When a substitutional nickel impurity at the manganese site in Co₈Mn₃Si₅ (Pm3̄m, cubic) (1 in every 6 substituted) is calculated with SevenNet-l3i5 (machine-learned potential), the energy of substitution is 0.46 eV.
We ran GAM on a substitutional tin impurity at the gallium site (6-fold site) in Ga₂GeO₅ (Pnnm, orthorhombic) (1 in every 8 substituted) and found that its energy of substitution is 1.86 eV.
We ran PET-MAD-S 1.6 (machine-learned potential) on B substituting for C (next to 2 Ta and 4 Ti) in TaTi3C4 (Pm-3m) (1 in 16) and found that its energy of substitution is 0.93 eV.
We ran r²SCAN+SOC on a substitutional calcium impurity at the strontium site in Rh₃SnSr₂ (R3̄m, rhombohedral) (1 in every 8 substituted) (remark: doubtful: it includes the strain energy of another functional's geometry) and found that its energy of substitution is -0.29 eV.
We ran BEEF-vdW on a substitutional bromine impurity at the oxygen site (2-fold site) in β-zinc molybdate (1 in every 16 substituted) (remark: doubtful: it includes the strain energy of another functional's geometry) and found that its energy of substitution is 2.29 eV.
We ran SevenNet-0 (machine-learned potential) on a substitutional calcium impurity at the magnesium site in ordered Mg₀.₅Zn₀.₅Ag (Fm3̄m, cubic) (1 in every 8 substituted) and found that its energy of substitution is 0.03 eV.
We ran HSE on a substitutional ruthenium impurity at the hafnium site in rock-salt hafnium carbide (Fm3̄m, cubic) (1 in every 16 substituted) and found that its energy of substitution is 4.59 eV.
When a substitutional mercury impurity at the silver site in AgPtSr₄ (P4/mmm, tetragonal) (1 in every 4 substituted) is calculated with PET-OMat-S (machine-learned potential), the energy of substitution is -0.35 eV.